Task: estimate the MS2 result for Mo2Ge in P-3m1.
Answer: mean density of states in a window of roughly ±0.2 eV centred on E_F 0.738 states/eV per atom and Fermi velocity averaged over the Fermi surface 5.618 10⁵ m/s